Pb2TeO5 (space group C2/c)
functional: HSE06@PBE
calculated smallest direct gap: 3.500 eV

W₂ReMoO₈, sheet, biaxially strained in plane by +0.75%
functional: PBEsol
work function: 4.87 eV

La₂ScFeO₆ (space group R3̄, rhombohedral)
functional: r²SCAN
largest spin moment on one atom: 0.932 μB

HfFe₂ (space group Fd3̄m, cubic)
functional: PBEsol
density: 11.88 g/cm³
mean distance to the nearest neighbour: 2.570 Å
lattice constant a: 6.873 Å
mean distance from the Hf site to its 16 nearest neighbours: 2.881 Å
measured: a = 7.028 Å (C15, 298 K)

AgHgSbS3 (space group Cc)
functional: r²SCAN
mean distance from the Sb site to its 3 nearest neighbours: 2.490 Å

PbGe7 (space group Pmm2)
functional: GFN1-xTB (tight binding)
shear modulus (Hill average): 20.05 GPa
Young's modulus (Hill average): 54.02 GPa

rock-salt PbSe (space group Fm3̄m, cubic), external pressure of 2 GPa
functional: r²SCAN
hole mass (harmonic mean over directions): 0.120 m_e
melting point: 1530 K
measured: PbSe (Fm-3m) at ambient pressure: hole mass = 0.34 m_e (300 K), melting point = 1065 °C (congruent, liquidus maximum at 50.005 at.% Se)

BaSrTi2O6 (space group Pm), at 3 GPa
functional: PBEsol
volume: 12.0 Å³/atom

Fe2CoPd (space group P4/mmm)
functional: PBE
net moment: 1.93 μB/atom

CdS (space group P63mc)
functional: PBEsol
mean electron mass: 0.11 m_e
measured: CdS (phase not stated): electron mass = 0.2 m_e (isotropic)

Mg₂OsH₆ (space group Fm3̄m, cubic)
functional: optB88-vdW
remark: without LO-TO splitting
top optical phonon: 2090 cm-1

kesterite Cu2ZnSnSe4 (space group I-4), -1% uniaxial strain along [110]
functional: PBEsol
energy relative to the unstrained cell: 0.531 meV/atom
uniaxial stress, positive in tension: -0.711 GPa

KMgF₃ fluoroperovskite
functional: AM05
calculated band gap: 6.99 eV

CsSbF₆ (space group R3̄, rhombohedral)
functional: PBE0@PBE
calculated smallest direct gap: 8.445 eV

cubic CsSnBr₃ (space group Pm3̄m, cubic), biaxially strained by +1% in the (110) plane
functional: GLLB-SC
hole mass (harmonic mean over directions): 0.091 m_e

rock-salt CaTe
functional: LDA
lattice constant a: 6.221 Å
density: 4.625 g/cm³
mean distance to the nearest neighbour: 3.111 Å
measured: a = 6.34 Å (rock-salt, 298 K), density = 4.33 g/cm³ (B1)